Calculated properties

We ran HSE06 hybrid DFT on the Si(Zr)-Sr(Zr) associate in monoclinic ZrO2 (charge -1, spin 1/2, about C1 symmetry, nucleus: Zr with 7 O at 2.07 to 2.28 Å, 2.17 Å from the atom with the most spin) (remark: this charge is never the stable one; the sign means little, as η is near 1) and found that its quadrupolar coupling constant of ⁹¹Zr is 12.1 MHz and its η_EFG is 0.92.